Benchmark for AgBC4N4 (P-43m)

Density
- experiment: 1.964 g/cm³ (cubic, X-ray density)
- calculated, r²SCAN: 1.95 g/cm³
- calculated, GGA-PBEsol: 2.013 g/cm³
- calculated, r2SCAN+rVV10: 1.98 g/cm³
- calculated, HSE: 1.913 g/cm³

Lattice constant a
- experiment: 5.732 Å (cubic)
- calculated, HSE: 5.783 Å
- calculated, GGA-PBEsol: 5.685 Å
- calculated, r²SCAN: 5.744 Å